DFT (PBEsol) run on zinc-blende HgSe, Hg-site Fe (Fe_Hg), 1 in 27 (remark: doubtful: the moment doesn't fit the electron count, so bands are partly filled on this k-mesh) finished: calculated electronic gap between occupied and empty levels = 0.000 eV
TM run on (100)-oriented PtB surface (space group I4/mmm), 5.7 Å film (remark: doubtful) finished: D(E) averaged from about 0.2 eV below to about 0.2 eV above EF = 0.262 states/eV per atom
HSEsol run on HfPt2Ni (space group P4/mmm), Au substituting for Ni, 25% Au finished: D(E) averaged from about 0.4 eV below to about 0.4 eV above EF = 0.356 states/eV per atom
hybrid DFT (HSE06) run on CaGe2O5 (space group Pbam), H substituting for O (site 1 of 4), 1 in 20 finished: calculated maximum gap around the Fermi energy = 3.144 eV, calculated electronic gap between occupied and empty levels = 1.379 eV, net spin magnetisation per cell = 1 μB, max. atomic spin moment ms = 0.293 μB
N12 run on SnSiTe3 (space group P-31m) finished: D(E) averaged from about 0.2 eV below to about 0.2 eV above EF = 0.420 states/eV per atom
DFT (PBEsol) run on Sr3PtGa3Ge2 (space group P-62m) finished: volume per atom = 22 Å^3/atom
r2SCAN+D3(BJ) run on MgBe2Te3 (space group Cc) finished: reciprocal of the direction-averaged inverse hole effective mass = 0.346 m₀
DFT (r2SCAN) run on Ba2LaTaO6 (space group R-3), La-site Cd (Cd_La), 1 in 4 finished: a = 6.098 Å, unit-cell edge length c = 14.78 Å, average bond length at the dopant site (6 nearest neighbors) = 2.303 Å, relative variation of the volume per atom = -2.050 %
r2SCAN+rVV10 run on Mg2Ni3B (space group R-3m), neutral antisite B on the Ni sublattice (B_Ni), 24-atom cell finished: D(E) averaged from about 0.4 eV below to about 0.4 eV above EF = 0.389 states/eV per atom
r2SCAN+D4+SOC run on (010)-oriented CaBiO2Cl surface (space group P21/m), 8.2 Å film (remark: doubtful: it includes the strain energy of another functional's geometry) finished: surface energy per unit area = 0.6 J/m^2
DFT (PBEsol) run on HfPTe (space group C2/m), neutral P self-interstitial (P_i), 30-atom cell, from the pure elements finished: E_f = 2.4 eV
hybrid DFT (HSE06) run on ordered ScTe0.5Se0.5 (space group R3m) finished: incompressibility = 81 GPa
SevenNet-0 (machine-learned potential) run on Sc3Ru3Ge2Si (space group P-62m), neutral antisite Sc on the Ru sublattice (Sc_Ru), 27-atom cell, from the pure elements finished: E_f = 0.8 eV
HSE06+D3(BJ) run on ordered Hf0.5Zr0.5Cl2Br2 (space group P2) (remark: doubtful) finished: reciprocal of the direction-averaged inverse hole effective mass = 1.491 m₀
optB88-vdW+U run on Li5CrCl8 (space group Cmmm), neutral Cl vacancy (V_Cl) (next to 5 Li), 28-atom cell finished: net spin magnetisation per cell = 7 μB, max. atomic spin moment ms = 3.511 μB
hybrid DFT (HSE06) run on (10-10)-oriented NaN3 surface (space group R-3m), 8.4 Å film finished: calculated smallest direct gap = 2.865 eV
DFT (r2SCAN) run on Ag2GeS3 (space group Cc), (010) surface, 6.0 Å film finished: mean distance to the closest neighbouring atom = 2.280 Å, z_max − z_min of the slab's atomic positions = 4.816 Å, shortest interatomic contact = 2.151 Å
DFT (r2SCAN) run on Zr2Ni2P3 (space group P-1), Ni-site Pt (Pt_Ni) (site 1 of 2), 1 in 8 finished: a = 3.674 Å, b = 7.017 Å, unit-cell edge length c = 8.853 Å, average bond length at the dopant site (4 nearest neighbors) = 2.346 Å, relative variation of the volume per atom = 1.614 %
rev-vdW-DF2 run on ZnRe2O8 (space group P-3m1) finished: ΔEf = -1.6 eV/atom
hybrid DFT (HSE06) run on BaIr4Si4 (space group I4/m), Si-site Sb (Sb_Si), 1 in 12 finished: substitutional energy = 2.1 eV
DFT (r2SCAN) run on YGe3 (space group Cmcm) finished: a = 4.022 Å, b = 21.11 Å, unit-cell edge length c = 3.897 Å, crystal density = 6.160 g/cm^3, mean distance to the closest neighbouring atom = 2.606 Å, shortest interatomic contact = 2.471 Å
DFT (r2SCAN) run on (11-20)-oriented Ti3WRu4 surface (space group R-3m), 8.6 Å film (remark: doubtful) finished: D(E) averaged from about 0.2 eV below to about 0.2 eV above EF = 0.683 states/eV per atom
r2SCAN+SOC run on Sr2Au3Ag (space group Cm), neutral Au vacancy (V_Au) (site 3 of 3), 24-atom cell finished: D(E) averaged from about 0.4 eV below to about 0.4 eV above EF = 0.327 states/eV per atom
hybrid DFT (HSE06) run on Nb5Pd4As4 (space group I4/m), (110) surface, 22.2 Å film (remark: doubtful: it includes the strain energy of another functional's geometry) finished: surface energy per unit area = 1.4 J/m^2